Formula & Symmetry & Case & Method & Result \\
\hline
In6NAs5 & Cm & neutral As vacancy (site 2 of 3), 36-atom cell, from the pure elements & PET-OMAD-S+D3(BJ) (machine-learned potential) & energy of formation 1.57 eV \\
Au$_3$Rb$_2$CsSb$_2$ & R-3m & - & HSE06 & cell volume per atom 35.4 Å3/atom \\